Computed values

Within rev-vdW-DF2, pyrrole adsorbed on bare cubic TaN(100), distorted (coverage 0.65 per nm², intact) (remark: the thin slab distorts; the surface is metastable, as it has a lower form) is found to have a minimum C-Ta distance between adsorbate C and surface Ta of 2.30 Å.